Calculations on decohesion at a (01-12) layer of interstitial hydrogen atoms in rhombohedral Al2O3 [R-3c] (corundum-type structure, 2.05 H per nm² or 1 per 2 primitive cells of the plane, neutral cell, cut between atomic planes 1.35 Å apart, with O outermost on both sides) with r2SCAN (remark: on a k-mesh that may miss the band edges) yield a theoretical E_g (rigid opening δ = 2.2 Å) of 2.04 eV.

Calculations on trigonal S2Sn [P-3m1] (1T, (0001)[-1100] shear deformation, relaxed-stress conditions for all other components) with r2SCAN+rVV10 (remark: the indices depend on the axes' setting, which may be turned 180° about c from the usual one; on a k-mesh that may miss the band edges) yield a theoretical band gap at 12.2% shear strain of 1.62 eV, a theoretical band gap at 14% shear strain of 1.60 eV and a theoretical band gap at 17.5% shear strain of 1.59 eV.

With r2SCAN, we obtain for cubic SeZn [F-43m] (under (111)[1-10] shear, all other stress components relaxed) (remark: on a k-mesh that may miss the band edges) a theoretical band gap at 0% shear strain of 1.85 eV, a theoretical band gap at 1.4% shear strain of 1.82 eV, a theoretical band gap at 3.5% shear strain of 1.77 eV, a theoretical band gap at 7% shear strain of 1.69 eV, a theoretical band gap at 10.5% shear strain of 1.61 eV and a theoretical band gap at 14% shear strain of 1.54 eV.